formula, space group, system, method, remark, result
La8GeTe4S3, R-3m, "neutral La vacancy (next to 1 Ge, 2 S and 3 Te), 32-atom cell", r2SCAN meta-GGA, -, "near-Fermi-level density of states (DOS, window half-width ≈ 0.4 eV) 0.425 states/eV per atom"
LaCoPbGeSi, Imm2, -, r2SCAN meta-GGA, -, "near-Fermi-level density of states (DOS, window half-width ≈ 0.4 eV) 0.393 states/eV per atom; shear modulus (VRH average) 45.26 GPa; polycrystalline Young's modulus (Hill) 115.6 GPa; formation energy referenced to the I4mm phases of LaCoGe2Si and LaCoPb2Si 45.6 meV per atom; polycrystalline Poisson's ratio ν (Hill average) 0.277; longitudinal wave velocity of the polycrystalline aggregate 4.242 km s⁻¹"
Heusler Fe2MnSi, -, "In on the Si site, 1 in 8", DFT (PBEsol), -, "near-Fermi-level density of states (DOS, window half-width ≈ 0.4 eV) 0.795 states/eV per atom; spin polarization near the Fermi level 78.89 %; total magnetization of the cell 23.02 μB; largest local magnetic moment (spin contribution) 2.504 μB"
L10 PtCo, P4/mmm, "Cr on the Pt site, 25% Cr", HSE06 hybrid DFT, -, "near-Fermi-level density of states (DOS, window half-width ≈ 0.4 eV) 0.403 states/eV per atom; spin polarization near the Fermi level -20.09 %; total magnetization of the cell 13.27 μB; largest local magnetic moment (spin contribution) 3.612 μB"
Sn3TaSSe7, Pm, "Bi on the Se site (site 7 of 7), 14.3% Bi", MN15-L, "doubtful: the average over energy may be far from the value at the Fermi level itself, and can even change the other way", "near-Fermi-level density of states (DOS, window half-width ≈ 0.4 eV) 0.222 states/eV per atom"
Co2IrTi3, P4/mmm, "neutral C in an interstitial position, 24-atom cell", r2SCAN meta-GGA, -, "near-Fermi-level density of states (DOS, window half-width ≈ 0.4 eV) 0.653 states/eV per atom; spin polarization near the Fermi level 26.04 %; largest local magnetic moment (spin contribution) 1.393 μB"
fluorite-type Sn2Pt, Fm-3m, -, LAK, doubtful, "near-Fermi-level density of states (DOS, window half-width ≈ 0.4 eV) 0.354 states/eV per atom"
Al3CuNiPt3, R3, "Li on the Ni site, 1 in 4", HSE06 hybrid DFT, -, "near-Fermi-level density of states (DOS, window half-width ≈ 0.4 eV) 0.333 states/eV per atom"
YIn2SnSe4, P2/m, "Sb substituting for Sn, 1 in 4", r2SCAN meta-GGA, -, "near-Fermi-level density of states (DOS, window half-width ≈ 0.4 eV) 0.230 states/eV per atom"
HgAg2GeS2Te2, Fmm2, "Sb on the Te site, 1 in 8", r2SCAN meta-GGA, -, "near-Fermi-level density of states (DOS, window half-width ≈ 0.4 eV) 0.133 states/eV per atom"
CoPt2Si3, P21/m, -, rSCAN, -, "near-Fermi-level density of states (DOS, window half-width ≈ 0.4 eV) 0.250 states/eV per atom"
Bi4CuNi2, P2_1/m, "Ag on the Cu site, 1 in 4", r2SCAN meta-GGA, "doubtful: the cells may differ in a second way, such as a distortion that only some of them made, so their differences needn't come from the stated change", "near-Fermi-level density of states (DOS, window half-width ≈ 0.4 eV) 0.361 states/eV per atom"